We ran r²SCAN+rVV10 on C10H24Br6Ga2P2 in P-1 and found that its calculated Eg is 4.58 eV.
When Y6MgZn2 in No. 71 is calculated with r²SCAN, the imaginary part of the dielectric constant due to interband transitions at 3 eV is 8.5 and the imaginary part of the dielectric constant due to interband transitions at 5 eV is 4.7.
When CsRbMoSeS2 in No. 12 is calculated with r²SCAN+rVV10, the ΔEf is -1.13 eV atom⁻¹.
When PtCrTiO6 in No. 102 is calculated with r²SCAN, the ΔEf is -2.02 eV atom⁻¹.
When the 119Sn Mössbauer effect in SrSn2 in No. 186 is calculated with r²SCAN, the average Mössbauer isomer shift (IS) referenced to CaSnO3 or SnO2 is 2.09 mm/s.
We ran r²SCAN on YCd3 in No. 63 and found that its absorption cross section per unit volume of a small sphere in water from 400 to 700 nm is 20 μm²/μm³ and its absorption cross section per unit volume of a small sphere in water from 700 to 1350 nm is 5.0 μm²/μm³.
When Cu2Nb3Se6 in No. 36 is calculated with r²SCAN, the 3d orbital population per Cu atom (occupied states) is 9.7, the occupied Cu 3d band centre relative to EF is -2.58 eV, the 4d orbital population per Nb atom (occupied states) is 4.2, the occupied Nb 4d band centre relative to EF is -2.67 eV, the 4p orbital population per Se atom (occupied states) is 4.5 and the occupied Se 4p band centre relative to EF is -3.80 eV.
When C8H24AuIP2 in No. 63 is calculated with r²SCAN+rVV10, the V/N is 11.4 Å³ per atom.
We ran r²SCAN+rVV10 on KLaSnSe4 in No. 4 and found that its E_above_hull is 20 meV/atom, its E_coh is 4.16 eV atom⁻¹, its volumetric mass density is 4.66 g cm⁻³ and its formation energy with SOC is -1.384 eV atom⁻¹.
We ran r²SCAN+rVV10 on BiMgInBr6 in No. 163 and found that its V/N is 34.0 Å³ per atom.
When TiFeSn in No. 62 is calculated with r²SCAN, the EFG tensor eigenvalue Vzz for Sn is 11.9 ×10²¹ V/m² and the quadrupole asymmetry parameter for tin is 0.15.
We ran r²SCAN on FeNi2Ir in Pmmn and found that its ΔEf is -0.10 eV atom⁻¹.